COOH on Mo(110) with 1.8 preadsorbed CH2CHCHCH2 per nm², A = 1.12 nm²
functional: rev-vdW-DF2
remark: the layer has a lower arrangement that the search missed
minimum bond length from adsorbed-species oxygen to surface molybdenum: 2.19 angstrom
minimum bond length from adsorbed-species carbon to surface molybdenum: 2.10 angstrom
maximum O-C bond length within the adsorbate: 1.42 angstrom
O–H bond length in the adsorbate: 0.99 angstrom